Calculated properties

RhF3_ads on rhodium (111) by rev-vdW-DF2 (remark: some starts fell apart, so it may be short-lived) => ΔZPE_ads 0.03 eV, net QTAIM charge on the adsorbate -0.75 e, adsorption-induced work function shift Δφ for a surface area of 1.01 nm² per adsorbate 1.14 eV, ω_max of the adsorbate (harmonic) 586 cm^-1
metathesis reaction MoO2Cl2 + Si2H6 → MoH(O)2Cl + SiH3SiH2Cl in the gas phase by CCSD(T)//ωB97X-D3(BJ) (remark: not checked against measurements; its basis overbinds saddles with such heavy atoms, so the barrier is probably too low) => H(TS) − H(separated reactants) at 298 K on the singlet (S = 0) surface 107.2 kJ mol⁻¹
aqueous oxidation of the Ge-H bond of GeH(GeH3)2-H (a cluster model of germanium) by H2O2 with HCl, 3 additional explicit water molecules, 1 M preassociated etchant, single-step oxidation by LC-ωPBE-D3(BJ)/SMD//B3LYP-D4 (remark: this method missed its lab check; the change with temperature is unreliable; B3LYP-D4 and ωB97M-V disagree, so the saddle may be misplaced; ωB97M-V's barriers for Ge and SiGe are far above those from measured etch rates) => log10 of the pseudo-first-order Eyring rate constant per bond in s⁻¹ at 80 °C and 1 mol/L preassociated etchant -10.0
clean copper (111) surface, pyridine adsorbed, slab cell with a surface area of 0.88 nm² by r2SCAN+rVV10 => shift in the slab cell's dipole moment caused by adsorption (positive end towards vacuum counted as positive) 0.82 e Å, work-function shift on adsorption -1.67 eV, ZPVE contribution to the adsorption energy 0.03 eV, molar entropy of adsorption (harmonic) at 250 °C and 1 bar -158 J/(mol K)
In_Al substitutional defect at the 180° DW on (11-20) in wz-AlN, armchair IDB, q = 0, 1 defect per 107 Å² of wall, rigid planar wall motion by LDA on r2SCAN+rVV10 geometries (remark: not checked against measurements) => barrier to the wall stepping through the defect in the more favourable direction 1.908 eV, activation energy of the single wall step that crosses the defect, taken in the harder direction 1.908 eV, overall DW propagation barrier across the defect site (easier direction) 2.145 eV, maximum cumulative energy rise as the domain wall passes the defect, harder direction 2.145 eV, domain-wall motion barrier without the defect, for the same wall area 1.946 eV
V_O with added H near the a-HfO2/a-SiO2 interface, d_int = 0.3 Å (in a-HfO2, from interface #1) by r2SCAN meta-GGA (remark: one site in one model; a lower structure may be missing; not checked against measurements) => binding energy (positive if bound) relative to interstitial H 4.0 Å into the amorphous SiO2, Fermi level at mid-gap of amorphous HfO2 1.70 eV
Si(001)-(2×1) with all other surface sites capped by Br, reaction Si2H6(g) → Si2H5* + H* (dissociative adsorption) at the two atoms of one dimer (bare Si and bare Si), lateral cell area of 2.36 nm² by HSE06-D3(BJ)//r2SCAN+rVV10 with a CCSD(T) cluster correction (remark: r2SCAN+rVV10 missed its lab check on barriers) => activation barrier relative to the adsorbed state 0.28 eV, transition-state energy relative to the separated reactants -0.36 eV, reverse activation energy 2.12 eV, overall reaction barrier, maximum energy rise from any state to a subsequent state 0.28 eV
one Ag atom adsorbed on the (0001) face of Ru whose fcc hollows are saturated with H, no reaction with the surface by RPBE (remark: the same calculation in r2SCAN+rVV10 missed its lab check) => Eb = E_slab + E_atom − E_slab+atom 1.11 eV
Lu-Ni-In compound Lu2Ni2In in P4/mbm, cell and coordinates from the r²SCAN meta-GGA by LAK => average Fermi velocity 4.70 ×10⁵ m/s
non-crystalline Ga-Zn oxide of metal composition Ga:Zn = 5:1, Ga atom (bonded to 4 O; 3.04 Å from the defect) at an O vacancy (charge +2; the missing O was bonded to 2 Ga and 2 Zn; nearest metals Ga at 2.2 Å, Ga at 2.4 Å, Zn at 2.5 Å, Zn at 2.7 Å and Ga at 3.0 Å) by r2SCAN meta-GGA (remark: not checked against measurements; a learned potential made the glass; includes a lasting rearrangement of the glass; without the cell's charged background, about 0.2 eV higher per unit of positive charge; with the core hole its sign may differ) => Ga 1s XPS binding energy shift (initial-state approximation) referenced to the mean of all Ga sites in the defect-free film 0.65 eV, initial-state Ga 1s core-level shift (CLS) from the same atom's binding energy in the pristine structure 0.45 eV
gas-phase reaction In(NMe2)2 → In(NMe2) + NMe2 by a collision-limit estimate on PBE0-D3(BJ) (remark: not checked against measurements; at the collision or kT/h limit) => log10 of an upper bound on the high-pressure rate constant in s⁻¹ at 400 °C 13.1
the reaction Ni(dmap)2(g) + 1/3 Si3H8(g) → NiSi(s) + 2 CH3N(CH3)CH2C(CH3)O(g) + 7/3 H2(g), dmap: 1-dimethylamino-2-propoxide by RPBE//rev-vdW-DF2 (remark: this method missed its lab check, putting depositions too far uphill) => electronic reaction energy ΔEr -0.84 eV, Gibbs free energy of reaction at 200 °C and 1 bar partial pressure of each gas -3.55 eV, Gibbs free energy of reaction at 300 °C and 1 bar partial pressure of each gas -4.04 eV, Gibbs free energy of reaction at 400 °C and 1 bar partial pressure of each gas -4.53 eV